In2AlGa2P4As [Cm] / r2SCAN+D4 (remark: doubtful: it includes the strain energy of another functional's geometry) / mixing enthalpy with respect to Imm2 In$_2$Al$_3$P$_4$As and Imm2 In$_2$Ga$_3$P$_4$As -0.882 meV/atom